First-principles data

r²SCAN+rVV10 run on La4SnBiN (Cmcm) finished: La 5d projected DOS at the Fermi level (states/eV per La atom) = 0.68, La 4f projected DOS at the Fermi level (states/eV per La atom) = 0.071, Sn 5s projected DOS at the Fermi level (states/eV per Sn atom) = 0.005, Sn 5p projected DOS at the Fermi level (states/eV per Sn atom) = 0.15, Bi 6s projected DOS at the Fermi level (states/eV per Bi atom) = 0.004, Bi 6p projected DOS at the Fermi level (states/eV per Bi atom) = 0.065
DFT-r2SCAN run on SrHfP2 (R3m) finished: Sr 4d projected DOS at the Fermi level (states/eV per Sr atom) = 0.082, Hf 5d projected DOS at the Fermi level (states/eV per Hf atom) = 0.12, P 3p projected DOS at the Fermi level (states/eV per P atom) = 0.11
DFT-r2SCAN run on IrAgB (Fdd2) finished: Ir 5d projected DOS at the Fermi level (states/eV per Ir atom) = 0.23, Ag 4d projected DOS at the Fermi level (states/eV per Ag atom) = 0.034, B 2p projected DOS at the Fermi level (states/eV per B atom) = 0.12
DFT-r2SCAN run on HfNiC (P-62m) finished: Hf 5d projected DOS at the Fermi level (states/eV per Hf atom) = 0.13, Ni 3d projected DOS at the Fermi level (states/eV per Ni atom) = 0.15, C 2p projected DOS at the Fermi level (states/eV per C atom) = 0.069
DFT-r2SCAN run on Sc2Pd3Cu (P-3m1) finished: Sc 3d projected DOS at the Fermi level (states/eV per Sc atom) = 0.84, Pd 4d projected DOS at the Fermi level (states/eV per Pd atom) = 0.20, Cu 3d projected DOS at the Fermi level (states/eV per Cu atom) = 0.12
DFT-r2SCAN run on Pd12Cu3Ag (P4/mmm) finished: Pd 4d projected DOS at the Fermi level (states/eV per Pd atom) = 1.34, Cu 3d projected DOS at the Fermi level (states/eV per Cu atom) = 0.14, Ag 4d projected DOS at the Fermi level (states/eV per Ag atom) = 0.065
DFT-r2SCAN run on Nb2CoAl3 (P63/mmc) finished: Nb 4d projected DOS at the Fermi level (states/eV per Nb atom) = 0.75, Co 3d projected DOS at the Fermi level (states/eV per Co atom) = 1.43, Al 3p projected DOS at the Fermi level (states/eV per Al atom) = 0.21
DFT-r2SCAN run on Sr2HfIrO6 (Fm-3m) finished: Sr 4d projected DOS at the Fermi level (states/eV per Sr atom) = 0.043, Hf 5d projected DOS at the Fermi level (states/eV per Hf atom) = 0.030, Ir 5d projected DOS at the Fermi level (states/eV per Ir atom) = 1.79, O 2p projected DOS at the Fermi level (states/eV per O atom) = 0.18
DFT-r2SCAN run on ScRh6In5 (Cmmm) finished: Sc 3d projected DOS at the Fermi level (states/eV per Sc atom) = 0.24, Rh 4d projected DOS at the Fermi level (states/eV per Rh atom) = 0.46, In 5s projected DOS at the Fermi level (states/eV per In atom) = 0.018, In 5p projected DOS at the Fermi level (states/eV per In atom) = 0.19
DFT-r2SCAN run on Ba3ZnSn3 (C2/m) finished: Ba 5d projected DOS at the Fermi level (states/eV per Ba atom) = 0.14, Zn 3d projected DOS at the Fermi level (states/eV per Zn atom) = 0.002, Sn 5s projected DOS at the Fermi level (states/eV per Sn atom) = 0.014, Sn 5p projected DOS at the Fermi level (states/eV per Sn atom) = 0.091
DFT-r2SCAN run on Y3Al2Sn4 (C2/m) finished: Y 4d projected DOS at the Fermi level (states/eV per Y atom) = 0.56, Al 3p projected DOS at the Fermi level (states/eV per Al atom) = 0.16, Sn 5s projected DOS at the Fermi level (states/eV per Sn atom) = 0.017, Sn 5p projected DOS at the Fermi level (states/eV per Sn atom) = 0.21
r²SCAN+rVV10 run on BaMgBiSb (I4/mmm) finished: Ba 5d projected DOS at the Fermi level (states/eV per Ba atom) = 0.27, Bi 6s projected DOS at the Fermi level (states/eV per Bi atom) = 0.005, Bi 6p projected DOS at the Fermi level (states/eV per Bi atom) = 0.34, Sb 5s projected DOS at the Fermi level (states/eV per Sb atom) = 0.00, Sb 5p projected DOS at the Fermi level (states/eV per Sb atom) = 0.009
r²SCAN+U+rVV10 run on Cu2VBr6 (C2/c) finished: Cu 3d projected DOS at the Fermi level (states/eV per Cu atom) = 0.35, V 3d projected DOS at the Fermi level (states/eV per V atom) = 0.056, Br 4p projected DOS at the Fermi level (states/eV per Br atom) = 0.094
r²SCAN+rVV10 run on Ag2HgGeTeSe3 (Cm) finished: Se 4p projected DOS at the Fermi level (states/eV per Se atom) = 0.005
DFT-r2SCAN run on MgPd4Sn3 (I4/mmm) finished: Pd 4d projected DOS at the Fermi level (states/eV per Pd atom) = 0.18, Sn 5s projected DOS at the Fermi level (states/eV per Sn atom) = 0.13, Sn 5p projected DOS at the Fermi level (states/eV per Sn atom) = 0.39
DFT-r2SCAN run on Sc4TaRh5 (P4/mmm) finished: Sc 3d projected DOS at the Fermi level (states/eV per Sc atom) = 0.28, Ta 5d projected DOS at the Fermi level (states/eV per Ta atom) = 1.21, Rh 4d projected DOS at the Fermi level (states/eV per Rh atom) = 0.44